Computed values

Calculations on SnSiC₂ (Cm, no. 8) with PBE+D3 (remark: doubtful: it includes the strain energy of another functional's geometry) yield an energy of mixing from SiC and SnC in the P63mc structure of 41.38 meV/atom.